Calculated properties

Formula	Space group	Theory	Intensity reflection coefficient at 450 nm [%]	Intensity reflection coefficient at 550 nm [%]	Intensity reflection coefficient at 633 nm [%]	Intensity reflection coefficient at 650 nm [%]
Rb3Ag2HgCl9	P-3m1	r2SCAN+rVV10	4	2	5	9